First-principles data

Compound & Symmetry & Theory & Result \\
\hline
KSr2PuO5 & Immm & HSE & calculated bandgap 2.85 eV \\
monoclinic Nb2CoP (niobium cobalt phosphide) & P2_1/m & r²SCAN & electronic DOS at the Fermi energy 0.53 per eV per atom \\
tetragonal Hf2MnCo5B2 (hafnium manganese cobalt boride) & P4/mbm & r²SCAN & 5d orbital population per Hf atom (occupied states) 3.1; DOS-weighted average of E − EF over occupied Hf 5d states -3.24 eV; 3d orbital population per Mn atom (occupied states) 5.6; DOS-weighted average of E − EF over occupied Mn 3d states -2.62 eV; 3d orbital population per Co atom (occupied states) 7.8; DOS-weighted average of E − EF over occupied Co 3d states -2.34 eV \\
tetragonal Rb4V3F10 (rubidium vanadium fluoride) & I4/mmm & HSE & calculated minimum direct band gap 3.62 eV \\
monoclinic Mo2O9SbSm & C2/c & r²SCAN shifted to the HSE06 gap & refractive index at 60° from [001] at a wavelength of 589 nm 2.07; refractive index at 589 nm for light polarized along b 2.07; n(589 nm) at 26° from the a axis 2.10 \\
rhombohedral Ca-Cu-Zn compound Ca3Cu2Zn7 & R-3m & r²SCAN & bulk modulus K 66 GPa \\
rhombohedral Hf-Co-Ni compound Hf4Co3Ni & R-3m & r²SCAN & heat of formation -0.39 eV/atom \\
Ca2TiIr4Si3 & P-4m2 & r²SCAN & interband ε2 averaged over 800–2500 nm 24 \\